Pt5AlP in P4/mmm, No. 123, relaxed using the r2SCAN functional by PBEsol + Boltzmann transport with a constant relaxation time (remark: the same calculation in r2SCAN missed its lab check on Hall coefficients for a constant mean free path; a component's sign depends on the scattering that is assumed) -> ordinary weak-field Hall coefficient at 295 K (negative if electron-like) (field along a) 11.8 ×10⁻¹⁰ m³/C, ordinary weak-field Hall coefficient at 295 K (negative if electron-like) (field along c) 5.80 ×10⁻¹⁰ m³/C, ordinary weak-field Hall coefficient at 295 K (negative if electron-like) (averaged over directions) 9.80 ×10⁻¹⁰ m³/C
Re3Ge7 in Cmcm, No. 63, structure optimized with r2SCAN, axes chosen so that c > b > a by r2SCAN + SOC + Boltzmann transport with a constant mean free path (remark: the same calculation in r2SCAN missed its lab check; so anisotropic that a polycrystal's value can lie far from the mean) -> ordinary weak-field Hall coefficient at 295 K (negative if electron-like) (field along a) -50.2 ×10⁻¹⁰ m³/C, ordinary weak-field Hall coefficient at 295 K (negative if electron-like) (field along b) -7.79 ×10⁻¹⁰ m³/C, ordinary weak-field Hall coefficient at 295 K (negative if electron-like) (field along c) -4.40 ×10⁻¹⁰ m³/C, ordinary weak-field Hall coefficient at 295 K (negative if electron-like) (averaged over directions) -20.8 ×10⁻¹⁰ m³/C